First-principles data

manganese molybdate (Cmcm, No. 63) by r²SCAN+U -> shear modulus 33 GPa, Young's modulus 82 GPa
ordered RhIn0.5Ga0.5 (P4/mmm, No. 123) by r2SCAN -> volume 15 Å³ per atom
W8TaGaSe6S12 (P63/mmc, No. 194) by r²SCAN+rVV10 -> density 7.45 g/cm³, energy above competing phases 43 meV/atom, cohesive energy 5.50 eV/atom
CaBiO5P (001) surface (P21/c, No. 14) by r2SCAN -> surface energy 0.6 J/m²
NiSc2RuTe2 (I-42d) by r²SCAN+rVV10 -> net moment 0.0 μB per atom
Ba2LaBO5 (I4/mcm) by HSE06 -> computed band gap 4.5 eV
Cd2Li4P2Se (P-3m1, No. 164) by r2SCAN -> shear modulus 33 GPa, Young's modulus 80 GPa
ordered In1.5Al0.5O3 (R-3, No. 148) by r2SCAN -> bulk modulus 181 GPa
In2Zn5Cu4Ca (P4/mbm, No. 127) by r2SCAN -> density 7.57 g/cm³, energy above competing phases 25 meV/atom, cohesive energy 2.69 eV/atom, states at Fermi level 0.21 per eV per atom
HfMgAc2S6 (P21/c, No. 14) by the Wannier-Mott model (on r²SCAN's masses and permittivity) (remark: by the Wannier-Mott model) -> computed binding energy of the exciton that the optical gap counts 0.13 eV
ZnIrNbMg (F-43m, No. 216) by r2SCAN -> density 10.17 g/cm³, energy above competing phases 67 meV/atom, cohesive energy 4.57 eV/atom
RaB2O4 (110) surface (Pnnm, No. 58) by r²SCAN+rVV10 -> surface energy 0.7 J/m²
Pd15La4Na (R3m, No. 160) by r2SCAN -> energy of formation -0.7 eV per atom
Sc2AuAgO4 (001) surface (P2/c, No. 13) by r²SCAN+rVV10 -> surface energy 1.0 J/m²
Zr2RbOTeSe (P4/mmm, No. 123) by r²SCAN+rVV10 -> bulk modulus 48 GPa
Mo2Zr2C3 (001) surface (C2/m, No. 12) by r2SCAN -> surface energy 2.3 J/m²
magnesium gallate (P4122, No. 91) by HSE06 -> computed band gap 4.8 eV
PbZn3PdHf9 (Cmcm, No. 63) by r2SCAN -> net moment 0.0 μB per atom
ZnK4As2 (R-3m, No. 166) by QSGW -> least direct gap by QSGW 2.66 eV
NiCu7O4 (11-20) surface (R-3m, No. 166), slab: large by RPBE (remark: relaxed again to a volume 9% larger than its try's) -> adsorption energy of H by RPBE -0.45 eV, adsorption energy of Cl by RPBE -1.45 eV, adsorption energy of H less that of Cl by RPBE 1.00 eV
ZnCuThBaSi2 (P3m1, No. 156) by r2SCAN (remark: the magnetic order is undecided) -> largest atomic moment 0.03 μB, magnetisation 0.02 T, size of the spin polarisation at Fermi level 20 %
SnZrGe (Cmcm, No. 63) by r2SCAN -> volume 21 Å³ per atom
CaTaSbO6 (Pna21) by r2SCAN -> density 6.53 g/cm³, energy above competing phases 11 meV/atom, cohesive energy 5.96 eV/atom
Ga3AsS3 (Cmc21, No. 36) by r²SCAN+rVV10 -> density 4.07 g/cm³, energy above competing phases 20 meV/atom, cohesive energy 3.74 eV/atom
Mo2V2Ti12N15 (Immm, No. 71) by r2SCAN -> largest atomic moment 1.07 μB, magnetisation 0.04 T, size of the spin polarisation at Fermi level 6 %, lead of parallel spins over the best other order 19 meV per magnetic atom
Ti9Gd15O40 (Pm, No. 6) by r2SCAN -> volume 14 Å³ per atom
Ga16In7LaN24 (11-1) surface (Pm, No. 6) by r2SCAN -> surface energy 1.6 J/m²
Be2MgF6 (Ibam, No. 72) by HSE06 -> energy of formation -3.5 eV per atom
Mg10Bi3YO16 (P1, No. 1) by r2SCAN -> bulk modulus 100 GPa
NiCo6FeTh8Sb8 (F-43m, No. 216) by r²SCAN+rVV10 (remark: the magnetic order is undecided) -> largest atomic moment 1.13 μB, magnetisation 0.00 T, lead of parallel spins over the best other order 1 meV per magnetic atom
Ga5InPt6 (P6/mmm, No. 191) by r2SCAN -> volume 18 Å³ per atom
GaZn2Co5Si2 (P4mm, No. 99) by r2SCAN -> volume 11 Å³ per atom